Simulation summary

According to r2SCAN, Cu3Mo2O9 (No. 2) has a bulk elastic modulus of 48 GPa.

At the r2SCAN+rVV10 level, Tl12O5Se (No. 12) shows a mean Tl Bader volume of 28.3 Å3, a mean O Bader volume of 13.2 Å3 and a mean Se Bader volume of 28.1 Å3.